At the r2SCAN+rVV10 level, the reaction [C6H5O]* + MoO2Cl2 → Cl* + [C6H5O]MoO2Cl at a full inhibitor layer of phenol (bound by phenol + OH* → C6H5O* + H2O; 4.1 per nm²), less one molecule per cell, on amorphous SiO<sub>2</sub> surface with an OH density of 4.1 nm⁻² (cell footprint 1.45 nm²) (remark: not checked against measurements; one patch of a glass that a learned potential made; the slab has a lower form) shows an E<sub>TS</sub> − E(separated reactants) of 1.21 eV, a reaction barrier from the adsorbed state of 1.80 eV, a reaction energy with the products still adsorbed, referenced to the separated reactants of 0.25 eV and an overall energy change of reaction from isolated reactants to isolated products of 0.76 eV.

At the optB88-vdW//r2SCAN+rVV10 level, the reaction O-[C2H6ClSi]* + HfCl4 → O-HfCl3* + [C2H6ClSi]Cl at a full inhibitor layer of dichlorodimethylsilane (bound by SiMe2Cl2 + H* → SiC2H6Cl* + HCl; 3.3 per nm²), less one molecule per cell, on amorphous HfO<sub>2</sub> surface with an OH density of 6.7 nm⁻² (cell footprint 1.19 nm²) (remark: not checked against measurements; an unconfirmed saddle; one patch of a glass that a learned potential made) shows an E<sub>TS</sub> − E(separated reactants) of 0.58 eV and a reaction barrier from the adsorbed state of 1.68 eV.